First-principles data

p(2×1)-O/Mo(110) (0.5 ML, threefold hollow), surface Mo atom (bonded to 2 O and 10 Mo, and to O and C of the adsorbate; 1.0 Å below the adsorbate-free surface's top heavy atom) beside intact adsorbed Mo(CO)6, at a coverage of 0.89/nm² by PBEsol ΔSCF on r²SCAN+rVV10 geometries (remark: its lab check passed, but had no case like this; at best metastable, as a reacted form is lower) -> molybdenum 3d5/2 electron binding energy below the Fermi level after calibration against a single experimental peak 228.35 eV, Mo 3d5/2 relative binding energy (substrate line set to zero) 0.45 eV